the aqueous equilibrium [VO2(OH)2]⁻ + Cl⁻ + H⁺ ⇌ [VO2Cl(OH)]⁻ + H2O | r²SCAN-D4/SMD//B3LYP-D4 with 12 explicit outer waters (remark: not checked against measurements, and ωB97M-V/SMD's mean absolute error on binding constants is 1.8 log units) | logarithm of the equilibrium constant (log_10 K) at 25 °C -1.1
the aqueous equilibrium [VO(OH)3] + Cl⁻ + H2O + H⁺ ⇌ [VO2Cl(H2O)3] | r²SCAN-D4/SMD//B3LYP-D4 with 12 explicit outer waters (remark: not checked against measurements, and ωB97M-V/SMD's mean absolute error on binding constants is 1.8 log units) | logarithm of the equilibrium constant (log_10 K) at 25 °C -6.8